With r²SCAN, we obtain for a neutral scandium vacancy (site 2 of 2) in Sc₄GeC₂Bi [P6̄m2, no. 187] (32-atom supercell) a density of states within about 0.4 eV of the Fermi level of 0.301 states/eV per atom. With HSE06+D3(BJ), we obtain for Pt₄S₃Te₅ [P3m1, no. 156] a density of states within about 0.4 eV of the Fermi level of 0.258 states/eV per atom. With r²SCAN, we obtain for a neutral interstitial hydrogen atom in La₂IrPt₃Ga₄ [P4̄m2, no. 115] (30-atom supercell) a density of states within about 0.4 eV of the Fermi level of 0.513 states/eV per atom. With BEEF-vdW, we obtain for Sr₆Y₃CdAg₅ [C2/m, no. 12] (far configuration) a density of states within about 0.4 eV of the Fermi level of 0.989 states/eV per atom. Calculations on a neutral Ca-on-Pt antisite (next to 6 Ca and 3 Ge) in CaPtGe [P31m] (27-atom cell) with r2SCAN+SOC yield a density of states within about 0.4 eV of the Fermi level of 0.395 states/eV per atom. Calculations on a barium-for-strontium substitution (site 1 of 2) in Sr₂Cu [Pnma, no. 62] (on 1 of 16 sublattice sites) with r²SCAN yield a density of states within about 0.4 eV of the Fermi level of 0.839 states/eV per atom. Calculations on a gold-for-niobium substitution in Nb₃In [Pm3̄n, no. 223] (on 1 of 24 sublattice sites) with HSE06 yield a density of states within about 0.4 eV of the Fermi level of 0.777 states/eV per atom. Calculations on Fe substituting for Cu in V5Cu [C2/m] (1 in 4) with HSE06 yield a density of states within about 0.4 eV of the Fermi level of 0.746 states/eV per atom.